Calculated properties

With DFT-r2SCAN, we obtain for tetragonal La2Rh2In [No. 127] a highest phonon energy of 18 meV.

Calculations on hexagonal Hf3Cu4Si2 [No. 189] with DFT-r2SCAN yield a highest phonon energy of 48 meV.

Calculations on Nb5Si3B [P63/mcm] with DFT-r2SCAN yield a highest phonon energy of 75 meV.

Calculations on TaW [Imma] with PBEsol + SOC yield a highest phonon energy of 25 meV.

With DFT-r2SCAN, we obtain for Ti6Si2B [P-62m] a highest phonon energy of 79 meV.

Calculations on Y3SnC [Pm-3m] with PBEsol + SOC yield a highest phonon energy of 63 meV.

With DFT-r2SCAN, we obtain for cubic NiCu3 [No. 221] a highest phonon energy of 35 meV.

With PBEsol + SOC, we obtain for orthorhombic AuSn [No. 62] a highest phonon energy of 19 meV.

Calculations on trigonal Ni2In3 [No. 164] with DFT-r2SCAN yield a highest phonon energy of 28 meV.

With PBEsol + SOC, we obtain for L10 PtZn a highest phonon energy of 28 meV.

Calculations on orthorhombic HfTi3N4 [No. 65] with DFT-r2SCAN yield a highest phonon energy of 78 meV.

With PBEsol on HSE06 bands, we obtain for electrons in InAl7N8 [Cm] a highest phonon energy of 110 meV.

With PBEsol + SOC, we obtain for MgZn2-type CeOs2 a highest phonon energy of 28 meV.

Calculations on cubic YPt4Au [No. 216] with PBEsol + SOC yield a highest phonon energy of 32 meV.

With DFT-r2SCAN, we obtain for tetragonal ScPt5Si [No. 123] a highest phonon energy of 46 meV.

With DFT-r2SCAN, we obtain for orthorhombic TmNiGe3 [No. 65] a highest phonon energy of 40 meV.